Computed values

MgGa2SiO6 (R3) was studied in GGA-PBEsol, where its electron effective mass equals 0.32 electron masses.